First-principles data

[scalar-relativistic r2SCAN] an isolated pair of neutral Lu and Ta atoms, lowest electronic state found, the interaction energy over the bare nuclei's repulsion (remark: not checked against measurements; lacks spin-orbit coupling, which matters here): ratio of the interatomic potential to the unscreened nuclear Coulomb repulsion at 1.1 Å = 0.00225, ratio of the interatomic potential to the unscreened nuclear Coulomb repulsion at 1.2 Å = 0.00151, ratio of the interatomic potential to the unscreened nuclear Coulomb repulsion at 1.3 Å = 0.00102, ratio of the interatomic potential to the unscreened nuclear Coulomb repulsion at 1.4 Å = 0.000674, ratio of the interatomic potential to the unscreened nuclear Coulomb repulsion at 1.5 Å = 0.000432, ratio of the interatomic potential to the unscreened nuclear Coulomb repulsion at 1.6 Å = 0.000267
[scalar-relativistic r2SCAN] free pair of neutral tantalum and mercury atoms, lowest-energy electronic solution found, interaction potential in units of the bare nucleus–nucleus Coulomb energy (remark: not checked against measurements): ratio of the interatomic potential to the unscreened nuclear Coulomb repulsion at 1 Å = 0.00381, ratio of the interatomic potential to the unscreened nuclear Coulomb repulsion at 1.1 Å = 0.00263